DFT results

Within r2SCAN+rVV10, Ruddlesden-Popper Sr5Ti4O13 with 4 Sr replaced by Pb per 2 formula units (minimum-energy arrangement found, unstressed, space group P-1, Ruddlesden-Popper parent axes a ≤ b) (remark: not checked against measurements) is found to have a cell parameter a of 3.892 Å, a b of 3.965 Å, a cell parameter along the c axis of 35.989 Å, a unit-cell volume per formula unit (V/Z) of 277.12 Å³, an average bond angle at anions shared by neighboring octahedra of 173.0 ° and a maximum deviation from 90° of the angles between lattice vectors of 3.5 °.

Within r2SCAN+rVV10, an anatase cell of 16 TiO2 units with 1 Y and 1 P occupying Ti positions (zero-stress geometry in Pm, lowest-energy atomic arrangement found, directions of the perfect anatase cell, taking a ≤ b) (remark: not checked against measurements) is found to have a cell parameter a of 3.707 Å, a b of 3.860 Å, a cell parameter along the c axis of 9.778 Å, a unit-cell volume per formula unit (V/Z) of 34.98 Å³ and a maximum deviation from 90° of the angles between lattice vectors of 0.2 °.

polar Pca2₁ HfO2 with cation-site fractions of 6.25% Ba and 6.25% W (zero pressure, one Hf28Ba2W2O64 SQS) was studied in HSE06 (remark: not checked against measurements), where its unit-cell parameter a equals 5.334 Å, its lattice parameter b equals 5.092 Å and its unit-cell edge c equals 5.123 Å.

polar Pca2₁ HfO2 with cation-site fractions of 6.25% La and 6.25% P (zero pressure, one Hf28La2P2O64 SQS) was studied in LDA (remark: not checked against measurements; the polar phase is strongly distorted), where its unit-cell parameter a equals 5.216 Å, its lattice parameter b equals 5.035 Å and its unit-cell edge c equals 5.076 Å.